We ran rev-vdW-DF2 on the dissociation of adsorbed MoBr4 into adsorbed MoBr3 and Br on H-precovered Mo(110) (10.7 H atoms per nm²) (surface cell area 1.12 nm²) and found that its transition-state Mo–Br bond length for the bond being broken is 4.09 Å, its magnitude of the imaginary frequency at the transition state in the rigid-slab approximation is 64 cm^-1, its net Bader charge of the adsorbate at the transition state is -1.06 e and its change in forward activation energy on including zero-point energy is 0.00 eV.